DFT results

| Formula | Space group | Case | Method | Remark | Calculated band-gap energy [eV] | experimental value |
|---|---|---|---|---|---|---|
| Cd2Au2InSn | #115 | - | r²SCAN | - | 0.00 | - |
| PbSnS2(10-10) slab | #164 | 11.9 Å film | HISS | doubtful: the cells may differ in a second way, such as a distortion that only some of them made, so their differences needn't come from the stated change | 1.53 | bulk PbSnS2 (Pnma): optical gap = 1.05 eV |
| Hf2VS4Se2 | #12 | - | HSE06+D3(BJ) | doubtful | 0.47 | - |
| TiW2Mn | #216 | - | rMS-RPBEl | - | 0.00 | - |
| TaMoS3Se | #8 | isolated sheet, 3 layers | HISS | - | 0.00 | - |
| TiRhCoSn(110) slab | #216 | 8.7 Å film | rVV10 | not the ground state | 0.00 | - |
| V5Al3 | I4/mmm | (100) surface, 7.3 Å film | HSE | - | 0.00 | - |
| Sc2Ag2Ti2Se7S | Cm | - | HSE | - | 0.38 | - |
| Nb2CSb(11-20) slab | #166 | 6.5 Å film | r²SCAN | - | 0.00 | - |
| GaAlSeS | #164 | - | HISS | doubtful: the cells may differ in a second way, such as a distortion that only some of them made, so their differences needn't come from the stated change | 2.32 | - |
| Cr5Mn | #65 | - | mBEEF | - | 0.00 | - |
| Sc3Rh2Ag(110) slab | #123 | 4.5 Å film | GGA-PBEsol | - | 0.00 | - |
| MgIrP | #14 | - | HSE | - | 0.00 | - |
| fergusonite YNbO4 | C2/c | - | vdW-DF-cx | - | 3.42 | optical gap = 4.3 eV (luminescence excitation spectrum) |
| ZrNb2C2(100) slab | #71 | 4.8 Å film | GGA-PBEsol | - | 0.00 | - |
| ZrSnO4 | I-4m2 | (100) surface, 9.9 Å film | GGA-PBEsol | - | 2.41 | - |
| VSnSSe3 | #6 | isolated sheet, 1 layer | HSE06+D3(BJ) | doubtful | 0.32 | - |
| Zr4RhGa(100) slab | #97 | 6.6 Å film | HSE | - | 0.00 | - |
| Mg2Cd2HgSeTe4 | #5 | - | r2SCANh | - | 1.92 | - |
| NiCuAl2 | #225 | - | OFR2 | - | 0.00 | - |
| Sc2Zn3Al | #194 | - | HSE | - | 0.00 | - |
| Sn3Ge2Se10 | #12 | isolated sheet, 2 layers | r²SCAN | - | 0.51 | - |
| Sc2CrC2 | #12 | - | HSE03 | - | 0.00 | - |
| titanium dibromide | #8 | - | LDA+U | - | 0.53 | - |